Crystal	Symmetry	System	Functional	Remark	Result
PtCu3	Pm-3m	superlattice extrinsic stacking fault (SESF) on (111), two neighbouring planes each slipped by 1/3[-1-12]	RPBE on r2SCAN geometries	the same calculation in r2SCAN missed its lab check	fault energy per unit area 84.4 mJ/m²
Ge	Fd-3m	(111) coherent twin boundary, ε∥ = +2% (biaxial, in-plane, tension positive)	HSE06 on r2SCAN geometries	not checked against measurements; the cell has little or no gap	fault energy per unit area 40.8 mJ/m²
CoAl	Pm-3m	antiphase boundary on (112), with a shift of 1/2[11-1], after sliding sideways from the ideal structure	RPBE on r2SCAN geometries	the same calculation in r2SCAN missed its lab check	fault energy per unit area 1212 mJ/m²
AlSb	F-43m	intrinsic stacking fault on (111), with 2×10²⁰ free electrons per cm³	LDA on r2SCAN geometries	not checked against measurements	fault energy per unit area 22.4 mJ/m²
SiC	P6_3mc	single Shockley fault with Zhdanov notation (4,2) on (0001), p-type 6H, Zhdanov symbol counted toward the Si-face, p = 10×10²⁰ cm⁻³ free carriers	r2SCAN	not checked against measurements	fault energy per unit area 1.8 mJ/m²
Ag	Fm-3m	ISF lying in the (111) plane, stretched by 3% perpendicular to the plane, with the work term for that constant stress included	RPBE on r2SCAN geometries	not checked against measurements	fault energy per unit area 5.8 mJ/m²
BN	P6_3mc	four-layer cubic inclusion on (0001), for the two interfaces together	PBEsol on r2SCAN geometries	not checked against measurements	fault energy per unit area -402 mJ/m²
ZnS	F-43m	ISF lying in the (111) plane, ε∥ = +2% (biaxial, in-plane, tension positive)	r2SCAN	not checked against measurements	fault energy per unit area 16.0 mJ/m²
CdTe	F-43m	APB on (110), translated parallel to the fault from the ideal position, stretched 3% perpendicular to it at constant stress, mechanical work included	PBEsol on r2SCAN geometries	not checked against measurements	fault energy per unit area 868 mJ/m²
Ru	Fm-3m	(111) coherent twin boundary, stretched by 3% perpendicular to the plane, with the work term for that constant stress included	LDA on r2SCAN geometries	not checked against measurements	fault energy per unit area -172 mJ/m²
Si	Fd-3m	ISF lying in the (111) plane, n = 2×10²⁰ cm⁻³	LDA on r2SCAN geometries	not checked against measurements	fault energy per unit area 38.4 mJ/m²
Re	P6_3/mmc	intrinsic I2 fault on the (0001) plane, normal strain of −3% across the plane (negative = compressive), σ⊥ held at the resulting value and its work included	RPBE on r2SCAN geometries	not checked against measurements	fault energy per unit area 222 mJ/m²
AlN	F-43m	APB on (112), after in-plane rigid-body translation from the ideal structure, average of two inequivalent boundaries	LDA on r2SCAN geometries	not checked against measurements; the two boundaries charge each other, so it depends on their spacing	fault energy per unit area 6227 mJ/m²
the I2 stacking fault on (0001) in a random wurtzite Al0.917B0.083N alloy	-	without segregation	HSE06 on r2SCAN geometries	the same calculation in r2SCAN missed its lab check	stacking fault energy (SFE) 220 mJ/m²
InAs	F-43m	APB on (110), translated parallel to the fault from the ideal position, stretched 3% perpendicular to it at constant stress, mechanical work included	HSE06 on r2SCAN geometries	not checked against measurements; the cell has little or no gap	fault energy per unit area 421 mJ/m²
Ta	Im-3m	(112) coherent twin boundary, translated parallel to the fault from the ideal position, stretched 3% perpendicular to it at constant stress, mechanical work included	r2SCAN	not checked against measurements	fault energy per unit area 220 mJ/m²